Computed values

crystal & system & functional & remark & ¹⁷O QCC (C_Q) [MHz] \\
\hline
a-InGaZnO4 (low density, 5.24 g/cc) & O atom (bonded to 1 In, 2 Ga and 1 Zn; 3.92 Å from the defect) at an O vacancy holding one H (charge -1; as H on metal; the missing O was bonded to 2 In and 2 Zn; nearest metals In at 1.5 Å, In at 2.1 Å, Zn at 2.5 Å, Zn at 2.6 Å and Ga at 3.9 Å) & LAK on r2SCAN geometries & such values missed their lab check; a learned potential made the glass; metals trap two of the electrons, and in HSE06 such forms are almost never as stable as charge +1 & 2.49 \\